Computed values

## reduced-density amorphous InGaZnO₄ (ρ = 5.24 g cm⁻³), O atom (bonded to 1 Ga and 2 Zn; 3.41 Å from the defect) at interstitial H (charge +1; as a hydroxyl; nearest metals Zn at 2.4 Å, Zn at 2.4 Å, Zn at 2.7 Å, In at 2.8 Å and Ga at 2.9 Å)
HSE06 on r²SCAN geometries results
remark: such values missed their lab check; a learned potential made the glass; includes a lasting rearrangement of the glass; the sign means little, as η is near 1
¹⁷O quadrupole coupling C_Q (eQV_zz/h): -4.22 MHz

## amorphous ternary oxide containing gallium and zinc in a mole ratio of 1 to 2, O atom (bonded to 1 Ga and 3 Zn; 3.47 Å from the defect) at an O vacancy (charge +2; the missing O was bonded to 1 Ga and 3 Zn; nearest metals Zn at 2.1 Å, Ga at 2.3 Å, Zn at 2.5 Å, Zn at 2.7 Å and Zn at 2.9 Å)
DFT-r2SCAN results
remark: such values missed their lab check; a learned potential made the glass; includes a lasting rearrangement of the glass
¹⁷O quadrupole coupling C_Q (eQV_zz/h): 3.18 MHz
electric-field-gradient (EFG) asymmetry η: 0.30

## bare Ni(111) surface, ordered monolayer of the phosphonic acid C2H7O3P (R-PO(OH)2 → RPO3H* + ½ H2, R = ethyl), 3.85 molecules/nm², 1 per cell
r²SCAN+rVV10 on rev-vdW-DF2 geometries results
remark: not checked against measurements
average reaction energy per adsorbate (uncoated surface and gas as reference, negative = favourable): -1.95 eV
Φ_bare: 5.01 eV

## reaction CH3OH* → CH3* + OH* on Ir(111) precovered with 1.9 (MeCp) per nm², lateral cell area: 1.61 nm²
r²SCAN+rVV10//rev-vdW-DF2 results
remark: the same calculation in rev-vdW-DF2 missed its lab check on clean surfaces' barriers; it binds differently on the clean surface; the clean surface's cell may differ in width
coverage-induced shift of the transition-state energy from its clean-surface value, both relative to the gas phase: -0.08 eV

## amorphous ternary oxide containing indium and gallium in a mole ratio of 1 to 5, O atom (bonded to 3 Ga at 1.83 to 1.96 Å), melt-quench model no. 6, without defects
HSE06 on r²SCAN geometries results
remark: such values missed their lab check; a learned potential made the glass
¹⁷O quadrupole coupling C_Q (eQV_zz/h): 6.39 MHz

## amorphous 3:2:1 indium-gallium-zinc oxide, O atom (bonded to 4 In; 3.36 Å from the defect) at an O vacancy holding one H (charge -1; as H on metal; the missing O was bonded to 3 In; nearest metals In at 1.9 Å, In at 2.0 Å, In at 2.4 Å, In at 3.0 Å and Ga at 3.5 Å)
DFT-r2SCAN results
remark: such values missed their lab check; a learned potential made the glass; metals trap two of the electrons, and in HSE06 such forms are almost never as stable as charge +1
¹⁷O quadrupole coupling C_Q (eQV_zz/h): -2.13 MHz
electric-field-gradient (EFG) asymmetry η: 0.80

## GeH₄ on a Ge(100)-(2×1) slab whose dimers each hold one OH and one H, with all OH on the same side of the row, intact molecule, surface coverage 0.78 nm^-2
r²SCAN+rVV10 results
min. nonbonded d(Ge···O), Ge in adsorbate, O in surface: 3.07 angstrom
largest change in germanium-hydrogen bond length on adsorption: 0.007 angstrom

## a shorted capacitor of polar (Pca21) Hf0.5Zr0.5O2 (001) between RuAl(110) electrodes, 8 cation planes thick, ordered alloy, CsCl-type RuAl strained to fit the film, abrupt single-domain model, polarization counted from cubic fluorite, with 1 O added for each outermost cation at its top interface, polarized away from the top interface, planes counted from the interface that the polarization points away from
r²SCAN+rVV10 results
remark: not checked against measurements; an electrode reconstructed
layer-resolved out-of-plane cation–anion polar shift (cation layer 7): 0.30 angstrom

## amorphous Ga-Zn oxide (Ga:Zn = 2:1), Ga atom (bonded to 4 O; 3.09 Å from the defect) at an O vacancy (charge +2; the missing O was bonded to 2 Ga and 1 Zn; nearest metals Ga at 2.1 Å, Zn at 2.1 Å, Ga at 2.5 Å, Zn at 2.8 Å and Ga at 3.1 Å)
DFT-r2SCAN results
remark: such values missed their lab check; a learned potential made the glass; includes a lasting rearrangement of the glass
⁷¹Ga QCC (C_Q): 24.1 MHz
electric-field-gradient (EFG) asymmetry η: 0.12

## 3C-SiC, Niᵢ defect, charge state +1, 1 unpaired electron
DFT-PBEsol results
remark: sensitive to a small gap between the defect's levels
on-site force constant of Ni along the softest direction: 10.1 eV/Å²
intermediate principal on-site spring constant k_mid of nickel: 14.6 eV/Å²
on-site force constant of Ni along the stiffest direction: 16.5 eV/Å²

## the aqueous cleavage of the Si-C bond of Si(OH)3-CH3 (a cluster model of a low-k organosilicate) by HF, 6 further explicit waters, etchant at 1 mol/L, a second alternative to the lowest path found, dissociative path
PBE0-D3(BJ)/SMD//B3LYP-D4 results
remark: this method missed its lab check; rough, as a constrained structure stands in for a saddle
overall free-energy barrier ΔG‡ (25 °C, largest climb from the reactants or any earlier minimum): 171.6 kJ/mol

## hydrogenated amorphous silicon carbide (SiC:H) with 42% H (modelled as Si40C44H60), reaction Si-CH3 + HBr → Si-Br + CH4 of one molecule with one Si-CH3 bond, at one 1.89 Å bond picked as typical, with the attacked Si bonded to 4 C, and the leaving C to 3 H and 1 Si at angles of 111°, 111° and 112° to the bond
transition-state theory on r²SCAN+rVV10 results
remark: not checked against measurements; the glass is a bond-switching model; no tunnelling or back reaction
log10(A/s⁻¹) at 900 °C (ZPE term included in A): 13.3

## amorphous ternary oxide containing gallium and zinc in a mole ratio of 1 to 5, Zn atom (bonded to 4 O; 3.91 Å from the defect) (the lower in coupling of 2 such) at an O vacancy holding two H (charge +2; as one H on metal and a hydroxyl; the missing O was bonded to 4 Zn; nearest metals Zn at 1.9 Å, Zn at 2.0 Å, Zn at 2.4 Å, Zn at 2.7 Å and Zn at 3.5 Å)
DFT-r2SCAN results
remark: such values missed their lab check; a learned potential made the glass
QCC C_Q for Zn-67: -7.9 MHz
electric-field-gradient (EFG) asymmetry η: 0.48

## HCOOH* decomposition to CHOH* and O* on the (111) face of rhodium carrying 1.9 acetylacetonate groups per square nanometer, 1.57 nm² cell, acac: acetylacetonate
harmonic transition-state theory on r²SCAN+rVV10//rev-vdW-DF2 results
remark: the same calculation in rev-vdW-DF2 missed its lab check on clean surfaces' barriers; the barrier may be too high, as the path starts above the reactants' lowest state; the slab's lower magnetic state isn't used
log10 of the forward rate constant in s⁻¹ at 200 °C: 0.7
log10 of the forward rate constant in s⁻¹ at 300 °C: 2.7
log10 of the forward rate constant in s⁻¹ at 400 °C: 4.2
log10 of the reverse rate constant in s⁻¹ at 300 °C, per site at unit coverages: 4.5
base-10 logarithm of the reaction probability per incident gas molecule at 300 °C, if not blocked by the layer: -5.5

## amorphous In2O3, O atom (neighbours In at 2.01 Å (which has 6 O), In at 2.05 Å (6 O), In at 2.11 Å (6 O)), defect-free, quenched sample 7, 1 eV broadening, energy scale calibrated to ZnO's measured peak
r²SCAN with half a core hole results
remark: not checked against measurements; a learned potential made the glass
oxygen K-edge photoabsorption cross section at peak 1 of 2: 0.89 Mb
σ_peak (O K-edge, 2nd of 2 peaks): 1.12 Mb

## bare (110) face of GaAs, Si atom (in Cl3Si; bonded to 3 Cl, and to As of the surface) of the adsorbed product of the step Si2Cl6 → SiCl3* + SiCl3* (SiCl3 = trichlorosilyl), surface coverage 0.74 nm⁻²
PBEsol ΔSCF on r²SCAN+rVV10 geometries results
remark: not checked against measurements; the product may have lower forms
Si 2p3/2 CLS vs. the Si site with 3 Cl and one Si as bonded neighbors in gas-phase Si₂Cl₆: -1.47 eV

## 2H-MoSe2 (P63/mmc), Gd on Mo's site
DD-RSH-CAM results
remark: a charge may not be stable; this method missed its lab check
lowest thermodynamically stable charge state: -3 e

## reaction AlH3(N(CH3)3)* → AlH3* + N(CH3)3* on Al-terminated Al3Ta(110) precovered with 7.2 Cl per nm², lateral cell area: 1.4 nm²
r²SCAN+rVV10//rev-vdW-DF2 results
remark: the same calculation in rev-vdW-DF2 missed its lab check on clean surfaces' barriers; the layer has a lower arrangement that the search missed; the surface itself rearranges; may include a further rebuilding of the surface; further bonds break past the saddle
transition-state energy relative to the gas-phase reactant: -0.43 eV
coverage-induced shift of the transition-state energy from its clean-surface value, both relative to the gas phase: 0.70 eV

## low-cristobalite SiO₂(101) carrying 4.9 single (Q³) SiOH groups per 100 Å², reaction O-Si(NMe2)3* + H2O → O-Si(NMe2)2(OH)* + HNMe2 (co-reactant's ligand exchange; following O-H* + Si(NMe2)4 → O-Si(NMe2)3* + HNMe2; the grafted Si is bonded to one O of the surface), lateral cell size 1.63 nm²
r²SCAN+rVV10 results
ΔZPE‡ relative to the adsorbed pre-reaction complex: 0.00 eV
change in zero-point energy from the separated reactants to the transition state: 0.10 eV
zero-point correction to the adsorption energy of the unreacted molecule: 0.10 eV
ΔZPE (separated reactants → separated products): 0.08 eV

## unbroken Si-N bond near the Si₃N₄-on-Si(001) interface, 0.5 Å into the Si from interface 1, total charge 0, reaction: among the atoms of Si-N + HF, a step that breaks F-H and forms Si-F and N-H
HISS + transition-state theory with a kT/h prefactor results
remark: one path at one site in one model; a more direct path may be much lower; not checked against measurements
log₁₀ of the forward reaction rate (s⁻¹) including zero-point energy at 125 °C: 5.9
log₁₀ of the forward reaction rate (s⁻¹) including zero-point energy at 400 °C: 9.0
common logarithm of the zero-point-corrected back-reaction rate in s⁻¹ at 125 °C: 4.6
common logarithm of the zero-point-corrected back-reaction rate in s⁻¹ at 400 °C: 8.2

## TiSi (Pnma), dissolved Ni, rich limits set by the pure elements or spontaneous vacancies, ignoring other compounds
DFT-r2SCAN results
remark: this method missed its lab check; this route is in doubt
equilibrium Ea for Si-vacancy-assisted diffusion from the ground-state site, Ti-rich: 3.98 eV
Q (V_Si mechanism, equilibrium, Si-rich, from the most stable site): 5.59 eV

## perovskite BaZrO3 with 1 Cd for Ba in 8 formula units, stress-free, space group Pm, pseudocubic axes a ≤ b ≤ c
r²SCAN+rVV10 results
remark: not checked against measurements; the cell is polar, so this may be a frozen ferroelectric's response; includes local shifts around the defects
ionic polarization P_ion (nominal charges): 9.5 μC/cm²

## bare, distorted (100) surface of cubic TaN, surface Ta atom (bonded to 5 N, and to 2 F and W of the adsorbate; level with the adsorbate-free surface's top heavy atom) beside intact adsorbed WF6, surface coverage 0.65 nm⁻²
RPBE ΔSCF on r²SCAN+rVV10 geometries results
remark: its lab check passed, but had no case like this; the thin slab distorts; the surface is metastable, as it has a lower form; a lower magnetic state wasn't used; the slab is probably too thin, so it may be 0.4 eV off; a bond of the surface opens
binding energy offset of the tantalum 4f7/2 photoemission peak from the substrate's own peak: 0.03 eV

## monoclinic HfO₂ (P2₁/c, #14), Ca_{Hf}-Liᵢ associate, q = -1
DFT-r2SCAN results
remark: such values missed their lab check
initial-state O 1s ΔBE referenced to the defect-free host (1 atom, distance to defect center 1.8 Å, algebraic minimum over 2 nonequivalent sites at that distance): -0.70 eV
initial-state chemical shift of the oxygen 1s binding energy, referenced to the perfect lattice, for the atom with the higher value of 2 distinct kinds lying 1.8 Å from the centre of the defect: -0.59 eV
initial-state O 1s core-level binding energy shift relative to the pristine crystal for an atom 2.0 Å from the defect center: -0.49 eV
initial-state O 1s core-level binding energy shift relative to the pristine crystal for an atom 2.4 Å from the defect center: -0.59 eV
initial-state O 1s ΔBE referenced to the defect-free host (1 atom, distance to defect center 2.9 Å, algebraic minimum over 2 nonequivalent sites at that distance): -0.60 eV
mean O 1s BE shift vs. defect-free bulk in the initial-state approximation (2 atoms 2.9 Å from the defect centre, higher-valued of 2 groups at this distance): -0.03 eV

## GaN, Fe_{Ga}-In_{Ga} associate, total magnetization (μB): 5 for q = 0, 4 for q = -1, metastable minimum for q = -1
DFT-r2SCAN results
remark: one charge would lose its carrier to a band; this method missed its lab check
(0/−) level relative to the valence band maximum: 2.50 eV
(0/−) level's depth below the conduction band minimum: -0.13 eV

## (100)-oriented Si₀.₅Ge₀.₅ with a 2×1 surface whose dimer atoms each carry one H, etch step (*Ge)(*Si)(*SiH)GeF + HF(g) + H2O(g) → (*Ge)(*SiH)GeF2 + *SiH + H2O(g) (HF breaking the Ge-Si back bond, with H2O as the proton's relay), reacting Ge with initial Ge–F 1.77 Å, Ge–Si 2.40 and 2.47 Å and Ge–Ge 2.44 Å, 2.40 Å bond cleaved, 1.22 nm² supercell
r²SCAN+rVV10 results
remark: one random arrangement of the alloy
newly formed Ge–F bond distance in the product state: 1.75 angstrom
newly formed Si–H bond distance in the product state: 1.49 angstrom

## interstitial Fe in amorphous HfO₂, averaged over the lowest-energy site in each cell
DD-PBE0 on r²SCAN geometries results
remark: not checked against measurements; a learned potential made the glass
(3+/2+) level relative to the valence band maximum: 2.36 eV
(2+/+) level relative to the valence band maximum: 4.13 eV

## Si(100)-2×1 with the dangling bond of every dimer atom saturated by one F, etch step (*Si)SnF3 → *SiF + SnF2(g) (SnF2 leaving; once the site has reacted with 2 F2; Sn in place of the reacting Si atom), 1.18 nm² slab model
rev-vdW-DF2//r²SCAN+rVV10 results
remark: r2SCAN+rVV10 missed its lab check on barriers
ΔE‡: 0.31 eV
overall activation barrier including desorption (largest uphill energy difference from any state to a later one): 1.02 eV

## amorphous ternary oxide containing indium and zinc in a mole ratio of 1 to 1, Zn atom (bonded to 4 O; 3.08 Å from the defect) at interstitial H (charge -1; as H on metal; nearest metals Zn at 1.6 Å, In at 2.0 Å, Zn at 2.4 Å, Zn at 2.7 Å and Zn at 3.1 Å)
DFT-r2SCAN results
remark: not checked against measurements; a learned potential made the glass; usually not the lowest form at this charge; includes a lasting rearrangement of the glass; without the cell's charged background, about 0.2 eV higher per unit of positive charge; with the core hole its sign may differ
initial-state ΔBE(Zn 1s) vs. the Zn mean in the defect-free film: 0.14 eV
initial-state contribution to the Zn 1s binding energy shift, referenced to the same atom with no defect present: -0.01 eV

## gaseous Ti(CH2tBu)Cl3⁺, doublet, cation of: trichloro(neopentyl)titanium
ωB97X-D3(BJ) results
remark: the ion is at best metastable
Hirshfeld charge q(Ti): 0.50 e
Hirshfeld charge on the neopentyl ligand: 0.54 e
charge on each chlorine atom by Hirshfeld partitioning: -0.01 e
Hirshfeld ρs(Ti): 0.30
Hirshfeld spin population on the neopentyl ligand: 0.72
Hirshfeld spin population per Cl atom: -0.01

## transformation of SiF₃(Ge(SiH₃)₃) into SiF₄ and GeH(SiH₃)₃ by reaction with HF under aqueous conditions, solutes in molecular (undissociated) form, 1 M in pure water, implicit solvation only
ωB97M-V/C-PCM//B3LYP-D4 results
remark: checked against only a few measurements
ΔrG(25 °C): -107.3 kJ/mol

## reaction Ru(EtCp)(dmpd)* → Ru(EtCp)* + dmpd* on Ru(0001) precovered with 7.5 CO per nm², 1.59 nm² cell, dmpd: 2,4-dimethylpentadienyl
RPBE//rev-vdW-DF2 results
remark: the barrier may be too high, as the path starts above the reactants' lowest state; any barrier to entering the layer is left out; DFT didn't follow the whole path
transition-state energy relative to the gas-phase reactant: 4.07 eV